compound	system	functional	remark	removal energy (at the easiest site found, with any ligands taken from the surface) [eV]
H-covered GaAs(110) at a coverage of 5.9 H atoms/nm², starting from the clean surface	removal of one surface atom as GaH3(g), simulation cell with a 1.35 nm² cross-section parallel to the surface	HSE06//r²SCAN+rVV10	not checked against measurements; an upper bound	3.62